Computed values

At the r2SCAN meta-GGA level, Zn2SrCs3F9 [P-3m1] shows an absolute value of eQV_zz/h at the zinc nucleus of 0.998 MHz and a highest-frequency Zn NQR line of 0.299 MHz.
According to r²SCAN+rVV10, PaLiNaBr6 [P-31c] has an absolute value of eQV_zz/h at the lithium nucleus of 0.0086 MHz, a highest-frequency Li NQR line of 0.0043 MHz, a bromine electric field gradient (Vzz) of -8.03 ×10²¹ V/m², a ηQ(Br) of 0.86, an absolute value of eQV_zz/h at the bromine nucleus of 59.9 MHz and a highest-frequency Br NQR line of 33.5 MHz.
At the r²SCAN+U+rVV10 level, Cr3SCl7 [P3m1] shows an absolute value of eQV_zz/h at the sulfur nucleus of 6.62 MHz and a highest-frequency S NQR line of 3.31 MHz.
According to r2SCAN meta-GGA, Bi2SF4 [P42/mnm] has an absolute value of eQV_zz/h at the sulfur nucleus of 2.58 MHz, a highest-frequency S NQR line of 1.29 MHz, a fluorine electric field gradient (Vzz) of -7.15 ×10²¹ V/m² and a ηQ(F) of 0.29.
According to r2SCAN meta-GGA, ScGdO3 [P63/mmc] has an absolute value of eQV_zz/h at the scandium nucleus of 36.1 MHz and a highest-frequency Sc NQR line of 7.73 MHz.
At the r²SCAN+rVV10 level, BiAu2Ca2 [P4/mbm] shows an absolute value of eQV_zz/h at the bismuth nucleus of 87.6 MHz and a highest-frequency Bi NQR line of 14.6 MHz.
According to r2SCAN meta-GGA, CuTi3N [Cmcm] has an absolute value of eQV_zz/h at the nitrogen nucleus of 0.128 MHz and a highest-frequency N NQR line of 0.123 MHz.
At the r2SCAN meta-GGA level, V4RuRh4 [I4/mmm] shows an absolute value of eQV_zz/h at the ruthenium nucleus of 67.4 MHz, a highest-frequency Ru NQR line of 20.2 MHz, a rhodium electric field gradient (Vzz) of 2.23 ×10²¹ V/m² and a ηQ(Rh) of 0.95.